Computed values

Within r²SCAN, Zr at the Σ9 (114)[1-10] symmetric tilt grain boundary in fcc Cu (substituting on the most compressed Cu site, one solute atom per 1.08 nm²) (remark: this method missed its lab check) is found to have a segregation energy from a substitutional site in bulk Cu (negative if bound) of 0.15 eV.